Compound, Symmetry, Case, Method, Remark, Result
cubic niobium carbide, Fm-3m, "Pd in solid solution, rich limits set by the pure elements or spontaneous vacancies, ignoring other compounds", r²SCAN, this method missed its lab check; this route is in doubt, "equilibrium activation energy of diffusion by Nb vacancies, from its most stable site (Nb-rich) 7.30 eV; equilibrium activation energy of diffusion by C vacancies, from its most stable site (Nb-rich) 3.08 eV; equilibrium activation energy of diffusion by Nb vacancies, from its most stable site (C-rich) 7.12 eV; equilibrium activation energy of diffusion by C vacancies, from its most stable site (C-rich) 3.15 eV"
NbN, P-6m2, "dissolved Li, rich limits set by the pure elements or spontaneous vacancies, ignoring other compounds", r²SCAN, this method missed its lab check, "equilibrium activation energy of diffusion by Nb vacancies, from its most stable site (Nb-rich) 5.19 eV; equilibrium activation energy of diffusion by Nb vacancies, from its most stable site (N-rich) 2.53 eV"